First-principles data

Within EAM (force field), Mg4Pd2Ag3 (space group P-3m1) is found to have an elastic stiffness c11 of 139.2 GPa, an elastic stiffness c12 of 65.32 GPa, an elastic stiffness c13 of 45.73 GPa, an elastic stiffness c33 of 163.8 GPa and an elastic stiffness c44 of 17.06 GPa.

Within PET-OMat-S (machine-learned potential), MgTi4Rh5 (space group P4/mmm) is found to have an elastic stiffness c11 of 152.8 GPa, an elastic stiffness c12 of 182.0 GPa, an elastic stiffness c13 of 131.0 GPa, an elastic stiffness c33 of 193.9 GPa and an elastic stiffness c44 of 57.42 GPa.

Pd2Ni2AsP (space group P4mm) was studied in PET-OMat-S (machine-learned potential), where its elastic stiffness c11 equals 168.3 GPa, its elastic stiffness c12 equals 125.4 GPa, its elastic stiffness c13 equals 133.8 GPa, its elastic stiffness c33 equals 248.8 GPa and its elastic stiffness c44 equals 15.87 GPa.

Within PET-MAD-S 1.6 (machine-learned potential), YH2Cl (space group P6/mmm) is found to have an elastic stiffness c11 of 115.0 GPa, an elastic stiffness c12 of 52.11 GPa, an elastic stiffness c13 of -8.44 GPa, an elastic stiffness c33 of 253.9 GPa and an elastic stiffness c44 of -11.58 GPa.

Within PET-MAD-S 1.6 (machine-learned potential), ZrHfPd2 (space group Cmmm) is found to have an elastic stiffness c11 of 121.4 GPa, an elastic stiffness c12 of 128.8 GPa, an elastic stiffness c13 of 123.9 GPa, an elastic stiffness c33 of 183.2 GPa and an elastic stiffness c44 of 35.57 GPa.

Within MACE-MPA-0 (machine-learned potential), BaSrSnGeN4 (space group I-4) is found to have an elastic stiffness c11 of 193.2 GPa, an elastic stiffness c12 of 74.04 GPa, an elastic stiffness c13 of 85.21 GPa, an elastic stiffness c33 of 98.14 GPa, an elastic stiffness c44 of 47.89 GPa and a highest Gamma-point phonon wavenumber of the calculated cell of 677.8 cm^-1.

Within DFT (r2SCAN), YNbSe4 (space group I41/a) (remark: doubtful: the cell is unstable against strain in DFT) is found to have an elastic stiffness c11 of 96.21 GPa, an elastic stiffness c12 of 54.57 GPa, an elastic stiffness c13 of 41.98 GPa, an elastic stiffness c33 of 77.22 GPa and an elastic stiffness c44 of 7.65 GPa.

Y2Ag (space group P-62m) was studied in PET-OMat-S (machine-learned potential), where its elastic stiffness c11 equals 59.72 GPa, its elastic stiffness c12 equals 64.14 GPa, its elastic stiffness c13 equals 37.02 GPa, its elastic stiffness c33 equals 77.47 GPa, its elastic stiffness c44 equals 26.94 GPa and its highest Gamma-point phonon wavenumber of the calculated cell equals 173.5 cm^-1.

Cs2KCrBr6 (space group Fm-3m) was studied in SevenNet-0 (machine-learned potential), where its elastic stiffness c11 equals 28.88 GPa, its elastic stiffness c12 equals 6.13 GPa and its elastic stiffness c44 equals -0.85 GPa.

Within EAM (force field), TiPtCuAl (space group F-43m) is found to have an elastic stiffness c11 of 74.41 GPa, an elastic stiffness c12 of 113.6 GPa and an elastic stiffness c44 of 48.08 GPa.

Within PET-OMAD-S (machine-learned potential), PbTe3 (space group P4/nmm) is found to have an elastic stiffness c11 of 60.60 GPa, an elastic stiffness c12 of 52.65 GPa, an elastic stiffness c13 of 25.49 GPa, an elastic stiffness c33 of 78.94 GPa and an elastic stiffness c44 of -0.02 GPa.

Within PET-OMat-S (machine-learned potential), Sr2RuNiSi2 (space group P-4m2) is found to have an elastic stiffness c11 of 106.7 GPa, an elastic stiffness c12 of 27.06 GPa, an elastic stiffness c13 of -0.46 GPa, an elastic stiffness c33 of -8.63 GPa and an elastic stiffness c44 of -10.36 GPa.

Fe2PdB2 (space group P4/mbm) was studied in SevenNet-l3i5 (machine-learned potential), where its elastic stiffness c11 equals 354.3 GPa, its elastic stiffness c12 equals 240.1 GPa, its elastic stiffness c13 equals 205.4 GPa, its elastic stiffness c33 equals 246.9 GPa and its elastic stiffness c44 equals 86.05 GPa.

Cs3Ag2Cl3Br2 (space group I4/mmm) was studied in PET-OMat-S (machine-learned potential), where its elastic stiffness c11 equals 9.53 GPa, its elastic stiffness c12 equals 25.52 GPa, its elastic stiffness c13 equals 9.37 GPa, its elastic stiffness c33 equals 30.78 GPa and its elastic stiffness c44 equals 3.63 GPa.

Within PET-MAD-S 1.6 (machine-learned potential), BaAg4Zn4 (space group I4/m) is found to have an elastic stiffness c11 of 67.82 GPa, an elastic stiffness c12 of 68.43 GPa, an elastic stiffness c13 of 40.85 GPa, an elastic stiffness c33 of 112.8 GPa and an elastic stiffness c44 of 11.38 GPa.

Within PET-OMAD-S (machine-learned potential), LaAu2Ag2 (space group I4/mmm) is found to have an elastic stiffness c11 of 83.94 GPa, an elastic stiffness c12 of 121.8 GPa, an elastic stiffness c13 of 66.47 GPa, an elastic stiffness c33 of 162.7 GPa and an elastic stiffness c44 of 25.23 GPa.

Within MACE-MPA-0+D3(BJ) (machine-learned potential), K2NaSbO4 (space group I-4) is found to have an elastic stiffness c11 of 80.32 GPa, an elastic stiffness c12 of 16.04 GPa, an elastic stiffness c13 of 28.86 GPa, an elastic stiffness c33 of 25.28 GPa and an elastic stiffness c44 of 12.08 GPa.

Within EAM (force field), Pd2CuAl3 (space group P-3m1) is found to have an elastic stiffness c11 of 94.77 GPa, an elastic stiffness c12 of 66.87 GPa, an elastic stiffness c13 of 49.63 GPa, an elastic stiffness c33 of 139.3 GPa and an elastic stiffness c44 of -5.05 GPa.

Within DFT (r2SCAN), SrCaGe (space group P4/nmm) is found to have an elastic stiffness c11 of 68.05 GPa, an elastic stiffness c12 of 2.15 GPa, an elastic stiffness c13 of 25.74 GPa, an elastic stiffness c33 of 61.28 GPa, a longitudinal sound velocity vl (polycrystalline) of 4.194 km/s and a S-wave velocity of the polycrystalline material of 2.454 km/s.

Within SevenNet-0 (machine-learned potential), Rb2SrSnTe4 (space group I-42m) is found to have an elastic stiffness c11 of 22.36 GPa, an elastic stiffness c12 of 2.53 GPa, an elastic stiffness c13 of 6.60 GPa, an elastic stiffness c33 of 27.63 GPa and an elastic stiffness c44 of -2.07 GPa.

Ti6O2N (space group P4_2/mnm) was studied in MACE-MPA-0 (machine-learned potential) (remark: doubtful: the cell is unstable against strain in DFT), where its elastic stiffness c11 equals 199.5 GPa, its elastic stiffness c12 equals 232.1 GPa, its elastic stiffness c13 equals 118.5 GPa, its elastic stiffness c33 equals 365.2 GPa and its elastic stiffness c44 equals 121.0 GPa.

Fe8Co (space group I4/mmm) was studied in SevenNet-0 (machine-learned potential), where its elastic stiffness c11 equals 103.0 GPa, its elastic stiffness c12 equals 104.3 GPa, its elastic stiffness c13 equals 62.90 GPa, its elastic stiffness c33 equals 74.42 GPa and its elastic stiffness c44 equals 97.58 GPa.

Sr2IrGe (space group R3m) was studied in PET-OMAD-S (machine-learned potential), where its elastic stiffness c11 equals 81.75 GPa, its elastic stiffness c12 equals 36.70 GPa, its elastic stiffness c13 equals -0.01 GPa, its elastic stiffness c33 equals -0.04 GPa and its elastic stiffness c44 equals 0.00 GPa.

Within SevenNet-0 (machine-learned potential), CsSrTeF (space group P4/nmm) is found to have an elastic stiffness c11 of 56.50 GPa, an elastic stiffness c12 of 18.66 GPa, an elastic stiffness c13 of 20.22 GPa, an elastic stiffness c33 of 70.10 GPa, an elastic stiffness c44 of -17.71 GPa and a highest Gamma-point phonon wavenumber of the calculated cell of 206.6 cm^-1.